Simulation summary

formula & symmetry & method & remark & B/G ratio & P-wave velocity V$_P$ [km s⁻¹] & shear-wave speed c$_s$ [km s⁻¹] & mean sound speed [km s⁻¹] & θ$_D$ [K] & κ$_L$,min [W/m·K] \\
\hline
CaPt4Ge12 & Im-3 & DFT (r2SCAN) & metallic, and in good metals electrons carry most of the heat & 8.43 & 3.88 & 1.24 & 1.41 & 158 & 0.50 \\
Sc$_2$Zn$_3$In$_3$ & Pmmm, orthorhombic & DFT (r2SCAN) & metallic, and in good metals electrons carry most of the heat & 1.61 & 4.56 & 2.66 & 2.95 & 327 & 0.76 \\
Y2Cr2C3 & C2/m & DFT (r2SCAN) & metallic, and in good metals electrons carry most of the heat & 1.98 & 6.79 & 3.73 & 4.16 & 520 & 1.4 \\
ScHf$_4$N$_5$ & I4/m, tetragonal & DFT (r2SCAN) & metallic, and in good metals electrons carry most of the heat & 1.51 & 6.52 & 3.86 & 4.28 & 564 & 1.6 \\